compound  space group  system  functional  c44 [GPa]  νH  polycrystalline longitudinal elastic wave velocity vl [km/s]  polycrystalline transverse sound velocity [km/s]  elastic Debye temperature θD [K]
Ga5P2AsSb2  I-4m2  on the lattice of In5P2AsSb2  GGA-PBEsol  28.90  0.025  3.643  2.543  266.3
tetragonal CrNi6Sb  P4/mmm  -  MACE-MPA-0 (machine-learned potential)  90.02  0.313  5.590  2.917  423.1